First-principles data

crystal & space group & system & theory & remark & result \\
\hline
third intermediate in the aqueous cleavage of the Si-N bond of Si(OH)3-NHSiH3 (a cluster model of silicon nitride) by water & - & 4 further explicit waters, in pure water, associative path; at this point: adduct & ωB97M-V/SMD//B3LYP-D4 & - & WBI(Si–N_leaving) 0.38; IAO atomic charge at the Si centre 1.85 e; IAO charge on the leaving N -0.94 e \\
perovskite-type BaZrO₃ in which gallium replaces 1 of the zirconium atoms and fluorine replaces 1 of the oxygen atoms in 8 formula units & - & lowest-energy configuration found, zero stress, space group P1, pseudocubic axes a ≤ b ≤ c, single-domain response at 0 K and constant strain & DFT-LDA & the same calculation in r2SCAN+rVV10 missed its lab check; functionals disagree on whether it's polar; the cell is polar, so this may be a frozen ferroelectric's response; its symmetry isn't settled & average static dielectric constant 41.9; a-axis static dielectric constant 40.2; static permittivity εb 40.0; εc(0) 45.5 \\
β-Si₃N₄(0001) surface terminated with 6.0 NH₂ and 6.0 NH per nm² & - & band of the antisymmetric N-H stretch of NH2 bonded to Si (one mode per cell) at the reacting site after the step N-H* + Hf(NEtMe)4 → N-Hf(NEtMe)3* + HNEtMe, supercell cross-section 1.5 nm² & DFT (PBEsol) & such values missed their lab check in r2SCAN+rVV10; the product may have lower forms & harmonic frequency 3484 cm-1 \\
HNMe2 adsorbed on fluorinated bixbyite In2O3(111), with 10.1 F per nm² & - & molecularly adsorbed at 0.56 per nm² & HSE06-D3//r2SCAN+rVV10 & not checked against measurements; one of several forms of this termination & E_slab+ads − E_slab − E_ads,free -1.75 eV \\
CpH adsorbed on Si-terminated NiSi2(111) precovered with 15.6 Si per nm² & - & cell cross-section 1.15 nm^2 & rev-vdW-DF2 & the surface itself rearranges; the layer rearranges into a lower form than its reference & adsorbate net charge from Bader charge analysis -1.08 e; change in surface work function after adsorption -0.54 eV; ω_max of the adsorbate (harmonic) 3112 cm-1 \\
vacancy-compensated Gd-doped Hf₀.₅Zr₀.₅O₂ in the antipolar Pbca structure, 12.5% Gd on cation sites, 3.12% V_O on O sites & - & epitaxially strained to the (001) plane of the polar phase at +2% biaxial strain, in its own lowest-energy orientation, single Hf₁₄Zr₁₄Gd₄O₆₂ SQS & HSE06 on r2SCAN+rVV10 geometries & not checked against measurements & total energy relative to the ferroelectric orthorhombic (Pca2_1) film -8.4 meV per formula unit \\
decomposition of surface-bound CH₂NH₂ to surface-bound CH₂ and NH₂ on aluminum-terminated Ni₂Al₃(10-11) & - & - & r2SCAN+rVV10//rev-vdW-DF2 & the same calculation in rev-vdW-DF2 missed its lab check & energy barrier for the surface reaction from the adsorbed initial state 1.51 eV \\
ZB AlN containing 12.5% magnesium and 12.5% zirconium (cation basis) & - & stress-free, Al₃₆Mg₆Zr₆N₄₈ SQS supercell, one configuration & HSE06 on r2SCAN+rVV10 geometries & not checked against measurements & VBM relative to wurtzite, aligned at the anions -0.20 eV; CBM relative to wurtzite CBM (aligned at the anions) -0.18 eV \\
GaN(10-10) with 1 ML NH₂ atop surface Ga and 1 ML H atop surface N (one per site) & - & band of the bend of NH bonded to three Ga (the higher in wavenumber of 2 such; one mode per cell) at the reacting site before the step N-H* + HfCl4 → N-HfCl3* + HCl, supercell cross-section 1.0 nm² & DFT (PBEsol) & not checked against measurements; rough, from few k-points & infrared band strength per cell, summed over the two in-plane axes 71 km/mol \\
Al(CH₃)₂Cl* → Al(CH₃)₂* + Cl* on Al/Ni-terminated NiAl(110) with 3.7 (Cp) per nm² already adsorbed & - & cell cross-section 1.64 nm^2 & harmonic transition-state theory on RPBE//rev-vdW-DF2 & only an estimate, as no saddle converged; may be too fast, as any rise to the separated fragments isn't counted & log10 k_fwd (s⁻¹) at 200 °C 5.1; log10 k_fwd (s⁻¹) at 300 °C 6.4; log10 k_fwd (s⁻¹) at 400 °C 7.3; decadic logarithm of the reactive sticking coefficient at 300 °C in the absence of blocking by the layer -12.2 \\
amorphous phase of InGaZnO₄ (3 K/ps quench) & - & In atom (bonded to 6 O; 3.79 Å from the defect) at an O vacancy holding one H (charge -1; as H on metal; the missing O was bonded to 3 Ga; nearest metals Ga at 1.7 Å, Ga at 2.0 Å, Ga at 2.2 Å, Ga at 3.0 Å and Zn at 3.3 Å) & r2SCAN meta-GGA & not checked against measurements; a learned potential made the glass; metals trap two of the electrons, and in HSE06 such forms are almost never as stable as charge +1; without the cell's charged background, about 0.2 eV higher per unit of positive charge; with the core hole its sign may differ & In 1s binding energy shift in the initial-state approximation, relative to the In mean in the pristine film -0.60 eV; initial-state chemical shift of the In 1s XPS binding energy from the same atom's defect-free value -0.20 eV \\
C & Fd-3m & Mg on C's site next to a vacancy of C, charge -3, spin 1/2, about Ci symmetry, nucleus: C with 3 C at 1.49 to 1.51 Å and 1 Mg at 2.06 Å, 2.75 Å from the atom with the most spin, mean of 2 alike & PBEsol on HSE06 geometries & not a gapped ground state in this method & ¹³C Fermi contact term a 47.7 MHz; dipolar part of the ¹³C hyperfine interaction, (A∥ − A_iso)/2 15.4 MHz; Voronoi spin population of the atom 0.137 electrons \\
HfS2 (P-3m1) with Br on 2.08% of the S sites (6.2×10²⁰ cm⁻³) & - & bulk layered crystal, periodic array of neutral dopants, at the undoped r2SCAN+rVV10 lattice, no spin-orbit coupling & LAK on r2SCAN+rVV10 geometries & not checked against measurements & folding-corrected band slope dE/dk at the Fermi surface relative to the undoped band's 0.97; unfolded spectral weight at the Fermi wave vector kF 87 %; contribution of bromine orbitals to the band on the Fermi surface (FS) 0.2 %; percentage contribution of the replaced atom to the undoped band at the Fermi level 0.4 % \\
neutral Al–O bond hydrolysis in AlCl₂(H₂O)–OAl(OH)₂(H₂O) (Al₂O₃ cluster model) in water & - & hydrolysis in pure water, 3 additional explicit water molecules & ωB97M-V/C-PCM//B3LYP-D4 & this method missed its lab check; the metal has fewer neighbors than in many solids, so may react far more easily than its film; the metal may hold too few waters; ωB97M-V's barriers on metals are below measured ones; forms with a further bridge, which can be much lower, were left out & effective activation Gibbs energy at 25 °C (maximum rise above the lowest preceding minimum, reactants included) 55.5 kJ mol⁻¹; log10 of the pseudo-first-order Eyring rate constant per bond in s⁻¹ at 25 °C in pure water 3.1 \\
amorphous In-Ga-Zn-O (In:Ga:Zn = 10:1:1) & - & In atom (bonded to 5 O at 2.11 to 2.21 Å), no defects, quench #7 & HSE06 on r2SCAN geometries & such values missed their lab check, which had only other elements; a learned potential made the glass & indium-115 quadrupolar coupling C_Q 200 MHz \\
the reaction Ru(acac)2(CO)2* → Ru(acac)2(CO)* + CO* on Ru(0001) precovered with 4.4 C2H5 per nm² & - & 1.59 nm² cell, acac: acetylacetonate & harmonic transition-state theory on RPBE//rev-vdW-DF2 & the layer rearranges into a higher form than its reference, and a lower one may exist; the search may have missed a lower arrangement of the layer; may be too fast, as any rise to the separated fragments isn't counted; the reactant is unbound in this method, so this means little & log10 k_fwd (s⁻¹) at 200 °C 6.9; log10 k_fwd (s⁻¹) at 300 °C 7.9; log10 k_fwd (s⁻¹) at 400 °C 8.7 \\